crystal, case, theory, remark, result
amorphous Si3N4 with 4.3 NH2 and 4.3 NH per nm², "dicarbonyl(cyclopentadienyl)(ethyl)ruthenium adsorbed, 1.16 nm² cell", r2SCAN+rVV10, one patch of a glass that a learned potential made; the slab has a lower form, "difference in cell dipole moment, after minus before adsorption (positive if its positive end points outward) -0.35 e Å; ΔZPE for adsorption 0.02 eV; entropy of adsorption in the harmonic approximation at 250 °C and 1 bar -187 J/(mol K)"
"methyl-terminated amorphous SiO2 with residual OH (2.8 Si-CH3 and 1.4 OH per nm²), a model of SiOCH", "1,3-dimethylimidazol-2-ylidene adsorbed, supercell area of 1.45 nm²", r2SCAN+rVV10, one patch of a glass that a learned potential made; the slab may have a lower form, "difference in cell dipole moment, after minus before adsorption (positive if its positive end points outward) 0.36 e Å; ΔZPE for adsorption 0.06 eV; entropy of adsorption in the harmonic approximation at 250 °C and 1 bar -174 J/(mol K)"
"amorphous Al2O3 with 7.2 OH per nm², carrying the product of MoCl5 → MoCl4* + Cl* (with one of the surface's O pulled off it and onto the Mo in the product's settled form, so that the unit has no bond to the surface)", "H2 adsorbed, supercell area of 1.11 nm²", r2SCAN+rVV10, one patch of a glass that a learned potential made; the precursor's own reaction is doubtful; the slab has a lower form, "difference in cell dipole moment, after minus before adsorption (positive if its positive end points outward) 0.01 e Å; ΔZPE for adsorption 0.04 eV; entropy of adsorption in the harmonic approximation at 250 °C and 1 bar -56 J/(mol K)"
amorphous HfO2 with 6.7 OH per nm², "H2O adsorbed on a full inhibitor layer of pivalic acid (bound by tBuCOOH + OH* → C5H9O2* + H2O; 3.3 per nm²), 1.19 nm² cell", r2SCAN+rVV10, one patch of a glass that a learned potential made, "difference in cell dipole moment, after minus before adsorption (positive if its positive end points outward) -0.03 e Å; ΔZPE for adsorption 0.12 eV"
hydroxylated m-ZrO2(-111) with 4.5 bridging OH/nm², "HfCl4 adsorbed, supercell area of 1.33 nm²", r2SCAN+rVV10, includes a rearrangement of the surface, "difference in cell dipole moment, after minus before adsorption (positive if its positive end points outward) -0.83 e Å; ΔZPE for adsorption 0.01 eV; entropy of adsorption in the harmonic approximation at 250 °C and 1 bar -181 J/(mol K)"
TiN(111) surface with 1 ML of F at the lattice positions of the next N layer, "MoF6 adsorbed, supercell area of 0.93 nm²", r2SCAN+rVV10, includes a rearrangement of the surface, "difference in cell dipole moment, after minus before adsorption (positive if its positive end points outward) -0.83 e Å; ΔΦ 1.61 eV; ΔZPE for adsorption -0.01 eV; entropy of adsorption in the harmonic approximation at 250 °C and 1 bar -152 J/(mol K)"
bare Si(100) in the p(2×2) buckled-dimer reconstruction, "Si3H8 adsorbed, supercell area of 1.18 nm²", r2SCAN+rVV10, -, "difference in cell dipole moment, after minus before adsorption (positive if its positive end points outward) 0.35 e Å; ΔZPE for adsorption 0.00 eV"
a-Ta2O5 with an OH site density of 4.7 sites/nm², "tetrakis(tert-butoxo)hafnium adsorbed, supercell area of 1.27 nm²", r2SCAN+rVV10, crowded by its periodic images; one patch of a glass that a learned potential made; the slab has a lower form, "difference in cell dipole moment, after minus before adsorption (positive if its positive end points outward) 0.03 e Å; ΔZPE for adsorption 0.12 eV; entropy of adsorption in the harmonic approximation at 250 °C and 1 bar -272 J/(mol K)"
bare Ru(0001), "octylphosphonic acid adsorbed, 1.57 nm² cell", r2SCAN+rVV10, crowded by its periodic images, "difference in cell dipole moment, after minus before adsorption (positive if its positive end points outward) 0.88 e Å; ΔΦ -1.02 eV; ΔZPE for adsorption -0.09 eV; entropy of adsorption in the harmonic approximation at 250 °C and 1 bar -236 J/(mol K)"
Co(0001) with 1 ML of H in fcc hollow sites, "aniline adsorbed, supercell area of 0.84 nm²", r2SCAN+rVV10, -, "difference in cell dipole moment, after minus before adsorption (positive if its positive end points outward) 0.02 e Å; ΔΦ -0.03 eV; ΔZPE for adsorption 0.02 eV; entropy of adsorption in the harmonic approximation at 250 °C and 1 bar -161 J/(mol K)"
bare (111) face of copper, "bis(tert-butylimido)bis(dimethylamido)molybdenum adsorbed, supercell area of 1.48 nm²", r2SCAN+rVV10, -, "difference in cell dipole moment, after minus before adsorption (positive if its positive end points outward) 1.43 e Å; ΔΦ -1.74 eV; ΔZPE for adsorption 0.04 eV; entropy of adsorption in the harmonic approximation at 250 °C and 1 bar -283 J/(mol K)"
amorphous MoO3 with 4.1 OH per nm² (a model of molybdenum's native oxide), "MoO2Br2 adsorbed, 1.46 nm² cell", r2SCAN+rVV10, one patch of a glass that a learned potential made, "difference in cell dipole moment, after minus before adsorption (positive if its positive end points outward) 0.16 e Å; ΔZPE for adsorption 0.04 eV; entropy of adsorption in the harmonic approximation at 250 °C and 1 bar -188 J/(mol K)"
bare C54-TiSi2(001), "ethanol adsorbed, 1.57 nm² cell", r2SCAN+rVV10, the slab has a lower form, "difference in cell dipole moment, after minus before adsorption (positive if its positive end points outward) 0.52 e Å; ΔΦ -0.60 eV; ΔZPE for adsorption 0.03 eV; entropy of adsorption in the harmonic approximation at 250 °C and 1 bar -152 J/(mol K)"
bare (110) face of tungsten, "tris(dimethylamino)silane adsorbed, supercell area of 1.13 nm²", r2SCAN+rVV10, -, "difference in cell dipole moment, after minus before adsorption (positive if its positive end points outward) 0.98 e Å; ΔΦ -1.58 eV; ΔZPE for adsorption 0.04 eV; entropy of adsorption in the harmonic approximation at 250 °C and 1 bar -261 J/(mol K)"
a-TiO2 with an OH site density of 4.1 sites/nm², "aniline adsorbed, supercell area of 1.46 nm²", r2SCAN+rVV10, one patch of a glass that a learned potential made, "difference in cell dipole moment, after minus before adsorption (positive if its positive end points outward) 0.27 e Å; ΔZPE for adsorption 0.08 eV; entropy of adsorption in the harmonic approximation at 250 °C and 1 bar -187 J/(mol K)"
"Cu2O(100) model of the Cu native oxide, with 5.6 bridging OH sites per nm²", "(cyclopentadienyl)trimethoxohafnium adsorbed, supercell area of 1.43 nm²", r2SCAN+rVV10, -, "difference in cell dipole moment, after minus before adsorption (positive if its positive end points outward) 0.06 e Å; ΔZPE for adsorption 0.08 eV; entropy of adsorption in the harmonic approximation at 250 °C and 1 bar -263 J/(mol K)"
bare RuO2(110), "H2 adsorbed, 1.18 nm² cell", r2SCAN+rVV10, r2SCAN+rVV10's magnetism here may be an artefact, "difference in cell dipole moment, after minus before adsorption (positive if its positive end points outward) 0.11 e Å; ΔΦ -0.15 eV; ΔZPE for adsorption 0.15 eV; entropy of adsorption in the harmonic approximation at 250 °C and 1 bar -116 J/(mol K)"
"bare Ge(100), with buckled dimers (p(2×2))", "SiH3Cl adsorbed, 1.28 nm² cell", r2SCAN+rVV10, -, "difference in cell dipole moment, after minus before adsorption (positive if its positive end points outward) 0.23 e Å; ΔZPE for adsorption 0.02 eV; entropy of adsorption in the harmonic approximation at 250 °C and 1 bar -132 J/(mol K)"
"AlN(0001), with NH2 on three in four of the top Al atoms and NH3 on the rest", "butylphosphonic acid adsorbed, 1.00 nm² cell", r2SCAN+rVV10, the polar slab has an unscreened field, "difference in cell dipole moment, after minus before adsorption (positive if its positive end points outward) -0.32 e Å; ΔZPE for adsorption 0.08 eV; entropy of adsorption in the harmonic approximation at 250 °C and 1 bar -229 J/(mol K)"
clean (110) surface of NiAl, "MoO2Cl2 adsorbed, supercell area of 0.92 nm²", r2SCAN+rVV10, a structure isn't fully relaxed, "difference in cell dipole moment, after minus before adsorption (positive if its positive end points outward) -0.17 e Å; ΔΦ 0.33 eV; ΔZPE for adsorption 0.01 eV; entropy of adsorption in the harmonic approximation at 250 °C and 1 bar -201 J/(mol K)"
"NiSi(010) (bare, space group Pnma, shortest axis b)", "aniline adsorbed, supercell area of 1.13 nm²", r2SCAN+rVV10, the slab has a lower form, "difference in cell dipole moment, after minus before adsorption (positive if its positive end points outward) 0.70 e Å; ΔΦ -1.11 eV; ΔZPE for adsorption 0.02 eV; entropy of adsorption in the harmonic approximation at 250 °C and 1 bar -229 J/(mol K)"